Computed values

aqueous cleavage of the Si-N bond of Si(NH2)3-NH2 (a cluster model of silicon nitride) by water (helped by NH4⁺), explicit solvation by 3 further H2O, 1 mol dm⁻³ etchant, by an associative mechanism / LC-ωPBE-D3(BJ)/SMD//B3LYP-D4 (remark: this method missed its lab check) / Gibbs free energy of the reactant complex relative to the separated reactants at 25 °C: 2.1 kJ mol⁻¹ / ΔG‡(TS1) vs. separated reactants (Si–O formation + H transfer, 25 °C): 40.7 kJ mol⁻¹ / ΔG of the adduct intermediate with respect to the separate reactants at 25 °C: -10.1 kJ mol⁻¹ / Gibbs free energy of TS2 (Si–N bond cleavage) relative to the separated reactants at 25 °C: -0.2 kJ mol⁻¹ / ΔG of the product complex vs. separated reactants (25 °C): -97.9 kJ mol⁻¹
aqueous-phase reaction Si(GeH₃)(SiH₃)(OH)-SiH₃ + H2O (Si–Si cleavage, SiGe cluster model), in neat water with 3 additional explicit waters, direct route without adduct formation / r2SCAN-D4/SMD//B3LYP-D4 (remark: this method missed its lab check) / Gibbs free energy of the reactant complex relative to the separated reactants at 25 °C: 7.6 kJ mol⁻¹ / relative Gibbs free energy of transition state 1 at 25 °C (Si–O bond making, Si–Si bond breaking and H transfer, separated reactants = 0): 107.3 kJ mol⁻¹ / ΔG(separated reactants → intermediate) at 25 °C, with the bond cleaved and a new substituent on the central atom: 86.4 kJ mol⁻¹ / Gibbs free energy of the second transition state (H transfer) relative to the separated reactants at 25 °C: 80.7 kJ mol⁻¹ / ΔG of the product complex vs. separated reactants (25 °C): -66.7 kJ mol⁻¹